Formula, Case, Theory, Remark, Result
"a-SiOₓ (x = 1.5, Si44O66 model)", "reaction Si-Si + HF → Si-F + H-Si of one molecule with one Si-Si bond, at one representative 2.33 Å bond, attacked Si coordinated to 1 O and 3 Si, leaving Si coordinated to 3 O and 1 Si at 105°, 110° and 115° to that bond", rev-vdW-DF2 on r2SCAN+rVV10 geometries, the same calculation in r2SCAN+rVV10 missed its lab check on reaction energies; the glass is a bond-switching model, "reaction energy ΔE referenced to the isolated molecule and the bare glass, negative if favorable -0.65 eV"
the reaction BF* → B* + F* on Mo(110) precovered with 23.2 B per nm², 1.12 nm² cell, RPBE//rev-vdW-DF2, not checked against measurements, reaction energy at infinite separation of the adsorbed species 0.01 eV